| Compound | Space group | Case | Functional | Remark | Result |
|---|---|---|---|---|---|
| Cu2NiIn | P4/nmm, #129 | - | r2SCAN meta-GGA | - | volume 13.4 Å³ per atom |
| In2SSe2 | I41md, #109 | substitutional Ti impurity at the In site (Ti_In), site fraction 1/12 | r2SCAN meta-GGA | - | total spin magnetic moment of the cell 1 μ_B; highest spin magnetic moment among all atomic sites 0.786 μ_B |
| Nb4Pt | Fmmm, #69 | - | r2SCAN meta-GGA | - | ΔE_f -0.25 eV per atom |
| Hf2TaGe6 | C222, #21 | (001) surface, thickness t = 13.8 Å | HSE03 | - | workfunction 3.84 eV |
| Ti5Ge | Cmmm, #65 | (100) surface, thickness t = 7.8 Å | HSE06 hybrid DFT | - | calculated bandgap energy 0.00 eV |
| Nb8SnAu3C4 | Imm2, #44 | - | r2SCAN meta-GGA | - | mean separation ⟨d⟩ between tin and its 12 closest neighbors 3.081 Å |
| Mg2VI6 | C2/m | sheet, 2 layers | r2SCAN+D3(BJ) | - | calculated bandgap energy 2.26 eV |
| InSnI3 | Cmcm, #63 | substitutional Se impurity at the I site (Se_I) (site 2 of 2), site fraction 1/18 | DFT (PBEsol) | - | total spin magnetic moment of the cell 1 μ_B; highest spin magnetic moment among all atomic sites 0.230 μ_B |
| In5Bi2Te | Fmm2, #42 | neutral Bi antisite on the Te site (Bi_Te), 32-atom cell, μ_i = μ_i(pure element) | DFT-LDA | doubtful: it includes the strain energy of another functional's geometry | formation enthalpy 0.54 eV |
| Tl2CdGeS4 | I-42m, #121 | (001) surface, thickness t = 16.2 Å | DFT (PBEsol) | - | workfunction 5.41 eV |
| Cs2TlRuF6 | Fm-3m, #225 | (110) surface, thickness t = 13.0 Å | mBEEF | - | ionization potential 4.28 eV |
| Sc3Cu4Sn2 | P31m, #157 | substitutional Pt impurity at the Cu site (Pt_Cu) (9-fold site), site fraction 1/12 | r2SCAN meta-GGA | - | substitutional energy -1.52 eV |
| Ga4VO8 | C2/m | Co substituting for Ga (4-fold site), 1 in 8 | r2SCAN+rVV10 | - | total spin magnetic moment of the cell 4 μ_B; highest spin magnetic moment among all atomic sites 2.533 μ_B |
| MgCdZnO3 | P2/m | neutral Mg-on-Zn antisite (site 1 of 2), 24-atom cell | HSE06 hybrid DFT | - | calculated max. energy gap near E_F 2.223 eV; calculated ε(lowest unoccupied) − ε(highest occupied) 2.223 eV |
| Ga2V2O7 | C2/m | - | PET-OMat-S (machine-learned potential) | - | arithmetic mean of the Voigt and Reuss shear moduli 38.80 GPa; E_VRH 106.5 GPa; ν_H 0.372; speed of sound (longitudinal, polycrystalline) 6.603 km/s; transverse wave speed c_T in a polycrystalline solid 2.977 km/s; elastic-constant Debye temperature T_D 434.4 K |
| AgCuAl6 | Fm-3m | neutral Cu vacancy, 32-atom cell, from the pure elements | TM | doubtful: it includes the strain energy of another functional's geometry | formation enthalpy 0.94 eV |
| Pt6PdNi8 | C2/m, #12 | neutral Ni antisite on the Pt site (Ni_Pt) (site 1 of 2), supercell of 30 atoms | HSE06 hybrid DFT | doubtful: the cells may be in different spin or electronic states, so their differences needn't come from the stated change | D(E) averaged from about 0.4 eV below to about 0.4 eV above E_F 0.347 states/eV per atom; spin polarisation near the Fermi level -30.93 %; total spin magnetic moment of the cell 22.43 μ_B; highest spin magnetic moment among all atomic sites 1.312 μ_B |
| Ba2La4Sb3O2 | I4/mmm | - | r2SCAN meta-GGA | - | ΔE_f -1.99 eV per atom |
| Cd2HgSeTe2 | Cmc21, #36 | (010) surface, thickness t = 11.7 Å | PBEsol+D3 | - | ionization potential 5.39 eV |
| D022 TaPd3 | I4/mmm | Ir substituting for Ta, 1 in 9 | DFT (PBEsol) | - | D(E) averaged from about 0.4 eV below to about 0.4 eV above E_F 0.461 states/eV per atom |
| ScIn2CrO6 | R3, #146 | substitutional Ga impurity at the In site (Ga_In) (site 2 of 2), site fraction 1/8 | PBEsol+DMFT | - | highest long-lived on-site d-electron moment in the paramagnetic (PM) phase 2.939 μ_B; largest instantaneous d-shell magnetic moment 3.069 μ_B |
| Ba3SrZr2S4Te4 | Amm2, #38 | - | N12 | - | volume 30.1 Å³ per atom |
| Ti3MoGa2 | P4/mmm | - | r2SCAN-L | doubtful: it includes the strain energy of another functional's geometry | ΔE_f -0.39 eV per atom |
| MgHfAl2 | P4/mmm | Cu substituting for Mg, 1 in 8 | HSE06 hybrid DFT | - | D(E) averaged from about 0.4 eV below to about 0.4 eV above E_F 0.249 states/eV per atom |